Calculated properties

* Ca1 Ir1 Sn1 in No. 189: DFT (r2SCAN) energy of formation -0.60 eV per atom
* hexagonal NiSe in P63/mmc: DFT (r2SCAN) gap slope with pressure -26.8 meV/GPa, computed gap slope with log volume 2.55 eV, computed least direct gap slope with log volume 2.54 eV, log moment slope with log volume 0.96, hydrostatic bulk modulus 95.3 GPa
* Y3ZnAl3 in C2/m: DFT (r2SCAN) mean Bader charge (Y) 1.50 e, mean Bader charge (Zn) -1.48 e, mean Bader charge (Al) -1.01 e
* Ti2FeRh in P4/mmm: DFT (r2SCAN) mean Bader charge (Ti) 1.35 e, mean Bader charge (Fe) -0.95 e, mean Bader charge (Rh) -1.74 e
* S1 Se2 Te1 W2 in No. 156: r²SCAN+rVV10 mean Bader charge (W) 1.13 e, mean Bader charge (Te) -0.31 e, mean Bader charge (Se) -0.59 e, mean Bader charge (S) -0.76 e
* Ga5 Ge2 Y4 in No. 10: DFT (r2SCAN) unscreened plasma energy of free electrons 3.88 eV, least unscreened plasma energy over polarisations 3.62 eV, lowest plasmon 14.19 eV, sunlight absorbed by an opaque piece 44 %, daylight through a 10 nm film 27 %, width of hyperbolic range 0.00 eV
* Au1 Cu1 Rh1 Zn1 in No. 47: DFT (r2SCAN) permittivity at 633 nm (ε1) -3.6, permittivity at 633 nm (ε2) 19
* Ca3Rh9Sn3Si2 in P-62m: DFT (r2SCAN) electrons per atom (filled shells, Si 3p) 2.7, band centre from the Fermi level (filled shells, Si 3p) -4.15 eV
* Bi1 Mg8 Sn2 in No. 12: DFT (r2SCAN) mean Bader basin volume (Mg) 12.0 Å³, mean Bader basin volume (Sn) 55.1 Å³, mean Bader basin volume (Bi) 54.6 Å³
* O5 Ta2 in No. 12: DFT (r2SCAN) shear modulus 26.1 GPa, Young's modulus 69.4 GPa, Poisson ratio 0.33, density 5.98 g/cm³, hydrostatic bulk modulus 17.7 GPa, universal anisotropy index 15 [measured: O5 Ta2 (phase not stated): shear modulus 58 GPa (effective C44 of textured sputtered film, surface acoustic waves), Young's modulus 133 GPa (film, dual ion beam sputtered), Poisson's ratio 0.23 (deposited film); O5 Ta2 (tantite): density 8.45 g/cm³ (calculated from X-ray cell)]
* Cu4 Mn1 Zn7 in No. 2: DFT (r2SCAN) electrons per atom (filled shells, Mn 3d) 5.8, band centre from the Fermi level (filled shells, Mn 3d) -3.19 eV, electrons per atom (filled shells, Cu 3d) 9.8, band centre from the Fermi level (filled shells, Cu 3d) -3.37 eV, electrons per atom (filled shells, Zn 3d) 10, band centre from the Fermi level (filled shells, Zn 3d) -7.84 eV
* Rh1 V4 in No. 12: DFT (r2SCAN) nearest neighbours (V–V) 2.48 Å, nearest neighbours (V–Rh) 2.58 Å
* CsKReF6 in P-31c: hybrid DFT (HSE06) computed band gap 4.23 eV
* Cd1 Cl6 Cs2 Ge1 in No. 225: r²SCAN+rVV10 shifted to the HSE06 gap onset of direct absorption at 10 per μm 3.53 eV, direct absorption at 589 nm 0.00 per μm, efficiency of an ideal solar cell 0.5 μm thick by direct absorption 0.8 %
* C38H30Cl2O2P2Ru in No. 2: r²SCAN+rVV10 shifted to the HSE06 gap refractive index at long wavelengths 1.83, electronic permittivity 3.36, refractive index at 589 nm 1.88, birefringence at long wavelengths 0.137, birefringence at 589 nm 0.151, Abbe number 23
* Cd1 Mg2 S5 Zn2 in No. 119: DFT (r2SCAN) electron density of states mass 0.23 m_e, effective density of conduction states at 300 K 2.8e+18 per cm³, distance to the next conduction band 1.08 eV, hole mass 1.4 m_e, hole density of states mass 4.2 m_e, effective density of valence states at 300 K 2.1e+20 per cm³
* Sb3 Sc3 Zr2 in No. 193: DFT (r2SCAN) resistivity times mean free path along worst axis 29.2 ×10⁻¹⁶ Ω m²
* stannite Ag2ZnSnTe4: r²SCAN+rVV10 states at the Fermi level 0.011 per eV per atom
* As3 In4 Sb1 in No. 215, Sb-121 Mossbauer data: r²SCAN+rVV10 isomer shift against InSb (Sb) 0.71 mm/s, quadrupole coupling (Sb) 0.00 mm/s
* Mg1 Mo1 N2 in No. 194: hybrid DFT (HSE06) computed least direct gap 2.38 eV, computed band gap with spin-orbit coupling 1.24 eV
* La4 N2 Se3 in No. 12: r²SCAN+rVV10 hole mass (at 17° from the normal to the ab plane) 1.0 m_e, hole mass (along b) 1.5 m_e, hole mass (at 17° from a) 4.6 m_e
* rhombohedral PrMn7O12: r²SCAN+U resistivity times mean free path along worst axis 72.3 ×10⁻¹⁶ Ω m², spin polarisation of current 100 %
* B2 Hf1 O6 Tl2 in No. 166: r²SCAN+rVV10 shifted to the HSE06 gap onset of direct absorption at 1 per μm 4.82 eV, computed onset above band gap 0.03 eV, onset of direct absorption at 10 per μm 4.85 eV, direct absorption at 589 nm 0.00 per μm, efficiency of an ideal solar cell 0.5 μm thick by direct absorption 0.0 %
* Ag2 Ba1 Ga1 in No. 194: DFT (r2SCAN) states at the Fermi level per eV per atom of its element (Ba 5d) 0.63, states at the Fermi level per eV per atom of its element (Ag 4d) 0.078, states at the Fermi level per eV per atom of its element (Ga 4s) 0.050, states at the Fermi level per eV per atom of its element (Ga 4p) 0.97